* CHfSiW (R3m, rhombohedral): MACE-MPA-0 (machine-learned potential) shear modulus (Hill average) 62.06 GPa, Young's modulus (Hill average) 162.1 GPa, elastic constant C11 276.5 GPa, elastic constant C12 104.3 GPa, elastic constant C13 88.22 GPa, elastic constant C33 175.2 GPa
* Au3Mg2Zn (R-3m, rhombohedral): MACE-MPA-0 (machine-learned potential) shear modulus (Hill average) 27.13 GPa, Young's modulus (Hill average) 73.71 GPa, elastic constant C11 136.3 GPa, elastic constant C12 73.30 GPa, elastic constant C13 56.40 GPa, elastic constant C33 138.7 GPa
* Fe4MnNi2 (R-3m, rhombohedral): PET-OMat-S (machine-learned potential) shear modulus (Hill average) 48.24 GPa, Young's modulus (Hill average) 130.7 GPa, elastic constant C11 261.0 GPa, elastic constant C12 113.1 GPa, elastic constant C13 74.45 GPa, elastic constant C33 300.4 GPa
* Cl2F2K2Mg (I4/mmm, tetragonal): PET-MAD-S 1.6 (machine-learned potential) shear modulus (Hill average) 12.58 GPa, Young's modulus (Hill average) 32.81 GPa, elastic constant C11 46.58 GPa, elastic constant C12 8.13 GPa, elastic constant C13 18.76 GPa, elastic constant C33 82.07 GPa